DFT results

## CsCr4VSe8 (space group P-1)
r2SCAN meta-GGA results
V NQCC (absolute value): 8.00 MHz
highest-frequency V NQR line: 1.69 MHz

## Zr5TiAu2 (space group P-4m2)
r2SCAN meta-GGA results
Au NQCC (absolute value): 21.3 MHz
highest-frequency Au NQR line: 10.7 MHz

## Au$_2$SrBr$_8$ (space group I422, #97)
r²SCAN+rVV10 results
Au NQCC (absolute value): 12.6 MHz
highest-frequency Au NQR line: 6.29 MHz

## IrMgY$_2$O$_6$ (space group R3, #146)
r2SCAN meta-GGA results
Ir NQCC (absolute value): 584 MHz
highest-frequency Ir NQR line: 293 MHz

## BaHg(SeO4)2 (space group R-3)
r2SCAN meta-GGA results
Hg NQCC (absolute value): 31.1 MHz
highest-frequency Hg NQR line: 15.5 MHz

## Ga$_2$InAuBa (space group Imm2, #44)
r2SCAN meta-GGA results
Au NQCC (absolute value): 103 MHz
highest-frequency Au NQR line: 51.8 MHz

## AuPtSrBa (space group P3m1, #156)
r2SCAN meta-GGA results
Au NQCC (absolute value): 641 MHz
highest-frequency Au NQR line: 320 MHz

## Sc2HfNiIr2Al3 (space group Amm2)
r2SCAN meta-GGA results
Hf NQCC (absolute value): 1062 MHz
highest-frequency Hf NQR line: 210 MHz

## Al$_4$AuPt$_3$Ca$_2$ (space group P-4m2, #115)
r2SCAN meta-GGA results
Au NQCC (absolute value): 205 MHz
highest-frequency Au NQR line: 103 MHz

## AuPdTi$_4$ (space group P4/mmm, #123)
r2SCAN meta-GGA results
Au NQCC (absolute value): 284 MHz
highest-frequency Au NQR line: 142 MHz

## Bi$_2$IrHf$_6$ (space group P-62m, #189)
r2SCAN meta-GGA results
Bi NQCC (absolute value): 52.5 MHz
highest-frequency Bi NQR line: 8.74 MHz

## IrNi$_{14}$Cr (space group Amm2, #38)
r2SCAN meta-GGA results
Ir NQCC (absolute value): 213 MHz
highest-frequency Ir NQR line: 107 MHz

## AuBaP (space group P2$_1$3, #198)
r²SCAN+rVV10 results
Au NQCC (absolute value): 796 MHz
highest-frequency Au NQR line: 398 MHz

## ZnAuBa (space group P-6m2, #187)
r2SCAN meta-GGA results
Au NQCC (absolute value): 361 MHz
highest-frequency Au NQR line: 181 MHz

## Bi$_2$Au$_2$Sr (space group I4/mmm, #139)
r²SCAN+rVV10 results
Au NQCC (absolute value): 332 MHz
highest-frequency Au NQR line: 166 MHz

## Al$_6$AuLa$_2$Si$_4$ (space group R-3m, #166)
r2SCAN meta-GGA results
Au NQCC (absolute value): 87.6 MHz
highest-frequency Au NQR line: 43.8 MHz